formula & case & functional & remark & result \\
\hline
nitrided SiO2 on 4H-SiC(11-20) & N atom (bonded to 1 H at 1.03 Å and 3 Si at 1.88 to 1.90 Å; bonded to the added H; 0.8 Å into the 4H-SiC from the interface) at interstitial H (charge +1; at the interface) in a stack & PBEsol ΔSCF on HSE06 geometries & atoms' shifts narrowly missed their lab check; one small model of the interface & N 1s CEBE (zero at E$_V$ of 4H-SiC, scale calibrated to one measured line) 399.36 eV \\
amorphous Si3N4 with 4.3 F and 4.3 NH per nm² & surface N atom (bonded to H and 3 Si; donating an H bond to O; 1.3 Å below the adsorbate-free surface's top heavy atom) beside reacted acetic acid (split into C2H3O2 (on Si) and H (on N)), coverage 0.86 per nm² & PBEsol ΔSCF on r2SCAN+rVV10 geometries & its lab check passed, but had no case like this; one small patch, and a learned potential made the glass; the surface is metastable, as it has a lower form; other products may be lower & N 1s binding energy (referenced to the vacuum level of the adsorbate-free surface, calibrated to one measured line) 404.42 eV; N 1s binding energy shift relative to the substrate peak 1.49 eV \\
bare Si(100), with buckled dimers (p(2×2)) & N atom (in C12H29N3Ta; bonded to 2 C and Ta; one of 2 alike) of reacted Ta(NtBu)(NEt2)3 (split into C12H29N3Ta (on Si) and C4H10N (on Si)), coverage 0.42 per nm² & HSE06 ΔSCF on r2SCAN+rVV10 geometries & its lab check passed, but had no case like this; other products may be lower & N 1s binding energy (referenced to the vacuum level of the adsorbate-free surface, calibrated to one measured line) 403.69 eV \\
fluorinated ($\bar{1}$11) surface of monoclinic HfO$_2$ with 18.3 F atoms per nm² & N atom (bonded to 2 C and Ta; N-C 1.45 to 1.46 Å, N-Ta 1.94 Å; one of 2 alike) of intact adsorbed Ta(NMe2)5, adsorbed at an areal density of 0.76/nm² & HSE06 ΔSCF on r2SCAN+rVV10 geometries & its lab check passed, but had no case like this; the surface is metastable, as it has a lower form; a bond of the surface opens & N 1s binding energy (referenced to the vacuum level of the adsorbate-free surface, calibrated to one measured line) 406.60 eV \\
pristine Cu(111) & N atom (bonded to 2 C and Zr; N-C 1.44 to 1.45 Å, N-Zr 2.05 Å) of intact adsorbed Zr(NMe2)4, adsorbed at an areal density of 0.67/nm² & RPBE ΔSCF on r2SCAN+rVV10 geometries & its lab check passed, but had no case like this & BE(N 1s) relative to the Fermi edge with single-line experimental calibration 397.96 eV \\
α-cristobalite SiO2(101) with 4.9 single silanols per nm² & N atom (in ClH3NSi; bonded to 2 H and Si; accepting an H bond from O, donating an H bond to O) of the adsorbed product of the step O-SiHCl2* + NH3 → O-SiHCl(NH2)* + HCl (earlier: SiHCl3 binds at O-H and loses Cl as HCl), coverage 0.61 per nm² & HSE06 ΔSCF on r2SCAN+rVV10 geometries & its lab check passed, but had no case like this; the product may have lower forms & N 1s binding energy (referenced to the vacuum level of the adsorbate-free surface, calibrated to one measured line) 405.00 eV \\
pristine Ir(111) & N atom (in NH; bonded to H, and to 3 Ir of the surface) of the adsorbed product of the step NH2* → NH* + H* (earlier: NH2 is adsorbed alone), adsorbed at an areal density of 0.98/nm² & RPBE ΔSCF on r2SCAN+rVV10 geometries & the product may have lower forms & BE(N 1s) relative to the Fermi edge with single-line experimental calibration 398.24 eV \\
La$_2$O$_3$(0001) (hexagonal, hydroxylated, 10.0 OH/nm²) & N atom (in C7H12NOZr; bonded to 2 C and Zr; accepting an H bond from O) of the adsorbed product of the step O-Zr(C5H5)(NMe2)2* + H2O → O-Zr(C5H5)(NMe2)(OH)* + HNMe2 (earlier: ZrCp(NMe2)3 binds at O-H and loses NMe2 as HNMe2), adsorbed at an areal density of 0.83/nm² & PBEsol ΔSCF on r2SCAN+rVV10 geometries & its lab check passed, but had no case like this; one of several forms of this termination; the surface is metastable, as it has a lower form; the product may have lower forms; a little less sure, as it converged slowly & N 1s binding energy (referenced to the vacuum level of the adsorbate-free surface, calibrated to one measured line) 401.07 eV \\
OH-terminated β-Ga$_2$O$_3$(010) with 5.8 terminal and 5.8 bridging hydroxyls per nm² & N atom (in C8H26HfN4; bonded to H, 2 C and Hf; donating an H bond to O; one of 2 alike) of reacted Hf(NMe2)4 (turned into C8H26HfN4 (with H2 from the slab, on O)), adsorbed at an areal density of 0.73/nm² & r2SCAN ΔSCF on r2SCAN+rVV10 geometries & its lab check passed, but had no case like this; other products may be lower & N 1s binding energy (referenced to the vacuum level of the adsorbate-free surface, calibrated to one measured line) 404.69 eV \\
TiN(111), with a full layer of NH in the places of the next N & surface N atom (bonded to 2 H and 3 Ti; donating 2 H bonds to N; 0.2 Å above the adsorbate-free surface's top heavy atom) beside adsorbed atomic H, coverage 1.08 per nm² & r2SCAN ΔSCF on r2SCAN+rVV10 geometries & its lab check passed, but had no case like this; an idealized termination; the hole is probably overscreened in this small cell & BE(N 1s) relative to the Fermi edge with single-line experimental calibration 398.40 eV; N 1s binding energy shift relative to the substrate peak 1.18 eV; final-state relaxation term in BE(N 1s) − BE(substrate N 1s) 1.24 eV \\